Simulation summary

Q: What does HSE06 give for a vacancy of Ge next to interstitial F in diamond-cubic Ge (space group Fd-3m) (at the measured lattice, charge -1, spin 1, about Cs symmetry, nucleus: Ge with 4 Ge at 2.45 to 2.47 Å, 4.17 Å from the atom with the most spin, mean of 2 alike) (remark: the ground state is unsure; probably depends on the cell's size; the isotropic part lacks core polarization)?
A: The isotropic ⁷³Ge hyperfine constant is -8.23 MHz and the ⁷³Ge axial hyperfine parameter b (defined by A∥ = a + 2b) is -0.92 MHz.

Task: estimate the DD-PBE0 on HSE06 geometries result for Cr_{Ge} in rutile germanium(IV) oxide (charge -1, spin 3/2, about D2h symmetry, nucleus: Ge with 6 O at 1.84 to 1.92 Å, 3.43 Å from the atom with the most spin, mean of 4 alike) (remark: the isotropic part lacks core polarization).
Answer: isotropic ⁷³Ge hyperfine constant -1.09 MHz and ⁷³Ge axial hyperfine parameter b (defined by A∥ = a + 2b) -0.10 MHz